Mn4MoSiC (space group Cmc21, no. 36)
functional: r²SCAN
nearest neighbours (Mn–C): 2.01 Å
nearest neighbours (Mo–C): 2.15 Å
nearest neighbours (Mn–Si): 2.37 Å
nearest neighbours (Mn–Mn): 2.39 Å

HgAgLa (space group P-6m2, no. 187)
functional: r²SCAN
nearest neighbours (Ag–Hg): 2.84 Å
nearest neighbours (La–Ag): 3.37 Å

Sn4Pd3MnSr2 (space group P-4m2, no. 115)
functional: r²SCAN
nearest neighbours (Pd–Sn): 2.70 Å
nearest neighbours (Mn–Sn): 2.72 Å
nearest neighbours (Sr–Sn): 3.49 Å

Ni3La2Si2 (space group C2/m, no. 12)
functional: r²SCAN
nearest neighbours (Ni–Si): 2.29 Å
nearest neighbours (La–Si): 3.09 Å

Na2Tl3InI6 (space group C2/m)
functional: r2SCAN+rVV10
nearest neighbours (Na–I): 3.19 Å
nearest neighbours (In–I): 3.38 Å
nearest neighbours (Tl–I): 3.40 Å

OsTlKCl6 (space group C2, no. 5)
functional: r2SCAN+rVV10
nearest neighbours (Os–Cl): 2.29 Å
nearest neighbours (K–Cl): 3.05 Å
nearest neighbours (Tl–Cl): 3.05 Å

CsMo2O3(PO4)2 (space group P21/c)
functional: r2SCAN+U
nearest neighbours (P–O): 1.50 Å
nearest neighbours (Mo–O): 1.68 Å
nearest neighbours (Cs–O): 3.05 Å

VS2O8Cl (space group C2/m, no. 12)
functional: r2SCAN+rVV10
nearest neighbours (S–O): 1.41 Å
nearest neighbours (V–O): 1.91 Å
nearest neighbours (Cl–O): 2.92 Å